{"formula": "a 2-atom Zn cluster on Ru(0001), with a quarter layer of O in hcp hollows (2×2)", "case": "lowest form found, unreacted with the surface", "xc": "PBEsol", "remark": "the same calculation in r2SCAN+rVV10 missed its lab check", "binding energy per atom against isolated adatoms (positive if bound) [eV]": 0.15, "energy to detach one atom as an isolated adatom [eV]": 0.29, "energy per atom relative to the bulk metal [eV]": 0.01, "binding energy per atom against free atoms (positive if bound) [eV]": 1.57}
{"formula": "ordered Hf₀.₅Zr₀.₅O₂", "sg": "#7", "case": "Al–F complex (Al_{Hf}–F_{O}), polar orthorhombic phase, Hf and Zr in alternate (001) planes, charge -1, spin 1/2, on the O site with 2 Hf and 1 Zr at a mean 2.11 Å, about C1 symmetry, nucleus: Zr with 6 O at 2.05 to 2.25 Å and 1 F at 2.56 Å, with the most spin", "xc": "HSE06", "remark": "hardly checked against measurements for such a metal; much of the isotropic part may be the PAW potential's error; the isotropic part is numerically unsure by about 3 MHz; the orbital term is left out, and may be large; the isotropic part lacks core polarization", "principal ⁹¹Zr hyperfine value (smallest in size) [MHz]": 16.0, "principal ⁹¹Zr hyperfine value (middle in size) [MHz]": 63.8, "principal ⁹¹Zr hyperfine value (largest in size) [MHz]": 68.5}
{"formula": "amorphous indium gallium zinc oxide with an atomic ratio of In:Ga:Zn = 2:3:1", "case": "In atom (bonded to 5 O; to 6 O without the defect; 2.35 Å from the defect) at an O vacancy holding one H (charge -1; as H on metal; the missing O was bonded to 3 In and 1 Ga; nearest metals Ga at 2.0 Å, In at 2.3 Å, In at 2.3 Å, In at 2.4 Å and Ga at 2.8 Å)", "xc": "LAK on r2SCAN geometries", "remark": "such values missed their lab check, which had only other elements; a learned potential made the glass; it may ionize in a larger cell; metals trap two of the electrons, and in HSE06 such forms are almost never as stable as charge +1; includes a lasting rearrangement of the glass", "quadrupole coupling C_Q of ¹¹⁵In [MHz]": -319}
{"formula": "Al on Si's site near the interface of nitrided SiO2 on the polar faces of 4H-SiC", "case": "5.8 Å into the 4H-SiC from interface 1, the Si face, (0001), of 4H-SiC against nitrided SiO2", "xc": "r2SCAN", "remark": "one site in one model; the same calculation in HSE06 missed its lab check", "transition level above valence band of 4H-SiC (0/-1) [eV]": 0.33}
{"formula": "hafnium diboride (HfB₂)", "sg": "#191", "case": "one H atom captured by the Hf monovacancy", "xc": "r2SCAN+rVV10 on rescaled r2SCAN geometries", "remark": "not checked against measurements", "log10 of the vacancies per host atom needed to trap half of the H (100 °C)": -18.4, "log10 of the vacancies per host atom needed to trap half of the H (400 °C)": -10.6, "log10 of the vacancies per host atom needed to trap half of the H (800 °C)": -7.1}
{"formula": "tantalum mononitride (TaN)", "sg": "#189", "case": "He interstitial (Heᵢ), energetically most favorable site, chemical potential taken from gaseous He", "xc": "RPBE on rescaled r2SCAN geometries", "remark": "not checked against measurements", "solution energy (without zero-point energy) [eV]": 5.04, "solution energy (with zero-point energy from r2SCAN) [eV]": 5.14}
{"formula": "amorphous indium zinc oxide with an atomic In:Zn ratio of 1:1", "case": "H atom (neighbours Zn at 1.73 Å (which has 3 O), In at 1.92 Å (5 O); nearest O at 2.78 and 2.79 Å) at interstitial H (charge -1; as H on metal; nearest metals Zn at 1.7 Å, In at 1.9 Å, Zn at 2.9 Å, Zn at 3.3 Å and Zn at 3.4 Å)", "xc": "r2SCAN", "remark": "such values missed their lab check, which had only other elements; a learned potential made the glass; usually not the lowest form at this charge; includes a lasting rearrangement of the glass", "quadrupole coupling C_Q of ²H [MHz]": 0.055, "field-gradient asymmetry η": 0.26}
{"formula": "AlH(CH₃)₂ adsorbed on the CH₂CHCH₂-precovered (3.0 nm⁻²), Al/Rh-terminated RhAl(110) surface", "case": "lateral cell area: 1.01 nm²", "xc": "rev-vdW-DF2", "shortest bond from adsorbate Al to surface Rh [Å]": 2.58, "shortest bond from adsorbate Al to surface Al [Å]": 3.04, "shortest bond from adsorbate H to surface Rh [Å]": 1.65, "longest Al-C bond length within the adsorbate [Å]": 2.00, "Al-H bond length within the adsorbate [Å]": 1.97}
{"formula": "amorphous In-Ga-Zn oxide (In:Ga:Zn = 1:3:2)", "case": "Zn atom (bonded to 4 O at 1.94 to 2.04 Å), defect-free, quenched sample 8", "xc": "r2SCAN with semicore states", "remark": "such values missed their lab check; a learned potential made the glass", "quadrupole coupling C_Q of ⁶⁷Zn [MHz]": 15.0}
{"formula": "(101) face of alpha-cristobalite SiO₂ carrying 4.9 hydroxyls per square nanometre as single silanols", "case": "surface O atom (bonded to Si, and to P of the adsorbate; 0.4 Å below the adsorbate-free surface's top heavy atom) beside the adsorbed product of the step O-H* + P(NMe2)3 → O-P(NMe2)2* + HNMe2, adsorbed at an areal density of 0.61/nm²", "xc": "r2SCAN ΔSCF on r2SCAN+rVV10 geometries", "remark": "its lab check passed, but had no case like this; the product may have lower forms", "core-level O 1s binding energy (from the vacuum level of the adsorbate-free surface, calibrated to one measured line) [eV]": 538.03, "core-level O 1s binding-energy shift (relative to the substrate's own line) [eV]": 0.06, "initial-state part of the O 1s shift (relative to the substrate's own line) [eV]": 0.46, "final-state (screening) part of the O 1s shift (relative to the substrate's own line) [eV]": -0.40}
{"formula": "InGaZnO4", "sg": "P2/m", "case": "W on In's site next to a vacancy of Zn, with its cations ordered, on the In site with 6 O neighbours at a mean 2.19 Å, net spin 1 μB at charge +2 and 0 μB at charge +1", "xc": "r2SCAN", "remark": "one charge would lose its carrier to a band; from an extrapolated curve; such values missed their lab check", "relaxation energy (charge +2, from the geometry of charge +1) [eV]": 0.38, "Huang Rhys factor (charge +2, from the geometry of charge +1)": 7.9}
{"formula": "indium(III) phosphide (InP)", "case": "Pd replacing In (Pd_{In}), minimum-energy configuration at every charge state", "xc": "r2SCAN", "remark": "the spin is unsure", "isotropic principal value of the elastic dipole (positive if it expands the crystal) (charge 0) [eV]": -5.3}
{"formula": "HI(ads) on Ir(111) with an initial EtCp coverage of 1.9 per nm²", "case": "lateral cell area: 1.61 nm²", "xc": "rev-vdW-DF2", "I-H bond length within the adsorbate [Å]": 1.67}
{"formula": "a shorted capacitor of polar (Pca21) Hf0.5Zr0.5O2 (001) between Ta-ended TaN(111) electrodes", "case": "8 cation planes thick, ordered alloy, rock-salt TaN strained to fit the film, abrupt single-domain model, polarization counted from cubic fluorite, with 1/2 F added for each outermost cation at its top interface, polarized toward the top interface", "xc": "RPBE on r2SCAN+rVV10 geometries", "remark": "not checked against measurements; an electrode reconstructed", "out-of-plane electric field in the film (negative if it opposes the polarization) [MV/cm]": -0.8}
{"formula": "first transition state in the aqueous cleavage of the Sc-O bond of Sc(OH)2(H2O)-OSi(OH)3 (a cluster model of a silicate of Sc) by H2O2 (keeping its O-O bond)", "case": "3 further explicit waters, etchant at 1 mol/L, a path on which the metal first binds the new group; at this point: Sc-O forms", "xc": "ωB97M-V/SMD//B3LYP-D4", "Sc-O Wiberg bond order (bond to the leaving group)": 0.65, "intrinsic atomic orbital charge on the central Sc [e]": 1.36, "intrinsic atomic orbital charge on the leaving O [e]": -0.99, "Sc-O Wiberg bond order (forming bond)": 0.06}
{"formula": "a single Ni adatom on 4H-SiC(0001), with one H on each top Si atom", "case": "including any reaction with the surface", "xc": "PBEsol", "remark": "the same calculation in r2SCAN+rVV10 missed its lab check; it reacts with the surface, and a lower structure may well be missing", "binding energy against the free atom (positive if bound) [eV]": 3.98}
{"formula": "gaseous GaCl2(NHtBu)", "case": "name: (tert-butylamido)dichlorogallium", "xc": "G0W0@ωB97X-D3(BJ)//ωB97X-D3(BJ)", "remark": "not checked against measurements", "binding energy of occupied level 8 (counted from the highest, with levels of like energy grouped) [eV]": 13.2, "binding energy of occupied level 9 (counted from the highest, with levels of like energy grouped) [eV]": 13.5, "binding energy of occupied level 10 (counted from the highest, with levels of like energy grouped) [eV]": 13.6, "binding energy of occupied level 11 (counted from the highest, with levels of like energy grouped) [eV]": 14.3, "binding energy of occupied level 12 (counted from the highest, with levels of like energy grouped) [eV]": 15.2, "binding energy of occupied level 13 (counted from the highest, with levels of like energy grouped) [eV]": 15.6}
{"formula": "bare NiAl(110)", "case": "C atom (bonded to H and 2 C; one of 4 alike) of adsorbed MgCp2 (with a ligand detached from its metal), coverage 1.08 per nm²", "xc": "r2SCAN ΔSCF on r2SCAN+rVV10 geometries", "remark": "not checked against measurements; partly dissociated, with a bond stretched by over 18%", "core-level C 1s binding-energy shift (relative to C bonded to H, 2 C and Mg in gaseous MgCp2, after adding the adsorbate-free surface's work function) [eV]": -1.26, "initial-state part of the C 1s shift (relative to C bonded to H, 2 C and Mg in gaseous MgCp2, after adding the adsorbate-free surface's work function) [eV]": 1.39, "final-state (screening) part of the C 1s shift (relative to C bonded to H, 2 C and Mg in gaseous MgCp2, after adding the adsorbate-free surface's work function) [eV]": -2.65}
{"formula": "amorphous HfO₂ film on amorphous In₂O₃", "case": "O atom (bonded to 3 In at 2.04 to 2.11 Å; 2.9 Å from the defect's centre; 3.2 Å into the amorphous In2O3 from the interface) at an In vacancy with added 3 H (charge 0; 3.4 Å into the amorphous In2O3 from the interface) in a stack", "xc": "r2SCAN ΔSCF on HSE06 geometries", "remark": "atoms' shifts narrowly missed their lab check; one small model of the interface; includes a wider rearrangement of the stack", "core-level O 1s binding-energy shift (relative to the mean line inside the amorphous In2O3 without the defect) [eV]": -0.35}
{"formula": "tungsten-doped Zn₂SnO₄ (P₄₁₂₂) with W substituting on 3.12% of Zn sites (7.7×10²⁰ cm⁻³)", "case": "neutral dopant in a periodic supercell, site coordinated by 6 O, undoped r2SCAN lattice parameters, site symmetry 2, without SOC", "xc": "TASK on r2SCAN geometries", "remark": "not checked against measurements", "calculated mean energy of the majority-spin impurity band in the gap (above the valence band edge) [eV]": 2.57, "calculated bottom of the majority-spin impurity band in the gap (above the valence band edge) [eV]": 2.35, "calculated top of the majority-spin impurity band in the gap (above the valence band edge) [eV]": 2.71, "filling of the majority-spin impurity band in the gap [%]": 100, "share on W of the majority-spin impurity band in the gap [%]": 78, "share on W's neighbors of the majority-spin impurity band in the gap [%]": 13}
{"formula": "Si(100)-(2×1), with one H on each dimer atom, after adding 2.5 HCl per nm²", "case": "one impact of a neutral 25 eV Ar atom, 0° off-normal, 0 K slab, initial line of flight 0.89 Å from H (z = 0.8 Å) and 0.40 Å from Si (z = 2.1 Å), depth z positive into the slab from the outermost host atom", "xc": "r2SCAN molecular dynamics", "remark": "one trajectory, not a mean", "kinetic energy of the projectile (at 1.2 fs) [eV]": 25.01, "kinetic energy of the projectile (at 7.1 fs) [eV]": 24.89, "kinetic energy of the projectile (at 13.1 fs) [eV]": 24.03, "kinetic energy of the projectile (at 19 fs) [eV]": 21.55, "kinetic energy of the projectile (at 25.6 fs) [eV]": 17.37, "kinetic energy of the projectile (at 31.2 fs) [eV]": 9.04}
{"formula": "beta-Ga₂O₃ (010) (clean surface)", "case": "surface Ga atom (bonded to 5 O; 1.7 Å below the adsorbate-free surface's top heavy atom) beside reacted AlMe2Cl (split into CH3AlCl (on Ga and O) and CH3 (on Ga)), adsorbed at an areal density of 0.73/nm²", "xc": "PBEsol ΔSCF on r2SCAN+rVV10 geometries", "remark": "its lab check passed, but had no case like this; the surface is metastable, as it has a lower form; other products may be lower", "core-level Ga 2p3/2 binding-energy shift (relative to the substrate's own line) [eV]": 0.44}
{"formula": "threefold-coordinated Si atom with one dangling bond and three Si neighbours, near the interface between SiO₂ and Si(001)", "case": "0.7 Å into the Si from interface 2, total charge +1, reaction: Si-H → bare Si + H in a nearby bond", "xc": "r2SCAN", "remark": "one path at one site in one model; the same calculation in HSE06 missed its lab check", "energy of the transition state relative to the neutral passivated site alone and a hole at the valence edge of Si [eV]": 2.29}
{"formula": "the reaction CF2C(O)CC(CF3)O* → CF3C(O)CC(CF)O* + F* on Al/Cu-terminated θ-CuAl2(101)", "xc": "optB88-vdW//rev-vdW-DF2", "remark": "the same calculation in rev-vdW-DF2 missed its lab check; the surface itself rearranges", "activation barrier from the adsorbed reactant [eV]": 0.54}